DFT results

tetragonal RaHN (No. 107), neutral Ra vacancy (VRa), vs. pure elements, 24 atoms/cell / OFR2 (remark: doubtful: it includes the strain energy of another functional's geometry) / energy of formation: 3.8 eV
orthorhombic ordered Sc0.8Ga0.2N (No. 71), (0 1 0) slab, 4.5 Å slab / DFT-r2SCAN / surface formation energy: 1.2 J/m^2
rhombohedral Hf3ZrCN2 (No. 160), (11-20) slab, 6.4 Å slab / DFT-PBEsol / work function: 3.4 eV
tetragonal CoNi3Cu4 (No. 115) / DFT-PBEsol / density of states N(E) averaged over approximately EF ± 0.4 eV: 1.063 states/eV per atom / spin polarization ratio near the Fermi energy: -53.40 % / max. atomic spin moment ms: 1.594 μ_B
Hf2Ni4ZnAl (P-3m1) / DFT (LDA) (remark: doubtful: it includes the strain energy of another functional's geometry) / ΔEf: -0.6 eV atom⁻¹
L12 Ni3Ge, Pb dopant on a Ge site (PbGe), 1-in-8 replacement / optB86b-vdW / density of states N(E) averaged over approximately EF ± 0.4 eV: 0.726 states/eV per atom
monoclinic InGa5AlAs7 (No. 8), S dopant on an As site (SAs) (site 7 of 7), 1-in-21 replacement / PET-OMat-S+D3(BJ) (machine-learned potential) / substitutional energy: -0.4 eV
orthorhombic W3MoGeSi7 (No. 44), neutral W vacancy (VW) (next to 2 Ge and 8 Si), vs. pure elements, 36 atoms/cell / DFT-PBEsol / energy of formation: 2.9 eV